Computed values

monoclinic Ti$_{3}$VO$_{8}$ (space group Cm) was studied in r2SCAN, where its average bond length from Ti to its 5 closest atoms equals 1.931 angstrom.